DFT results

compound	space group	system	method	remark	result
an extra Ti atom in organosilicate glass (SiCOH) with CH2 as a quarter of its bridges	-	charge +2, mean over cells' lowest sites	DFT-r2SCAN	this method missed its lab check; the glass is a bond-switching model	NN distance around Ti 2.18 Å
AlN	P63mc	Al-site Ti at a full basal ⟨a⟩ screw dislocation, Burgers vector 1/3⟨11-20⟩, line along ⟨11-20⟩, core structure: shuffle set, in the middle of a six-membered ring, one defect per 12.4 Å of line	DFT-r2SCAN	-	distance between Ti and its closest neighboring atom at the core, charge +1 1.85 Å; q_Löwdin(Ti) at the dislocation core, defect charge q = +1 1.31 e; distance of the lowest-energy site from the dislocation core centre, charge state +1 1.8 Å; excess Voronoi volume of its most stable site in the clean dislocation core, for charge state +1 2.7 %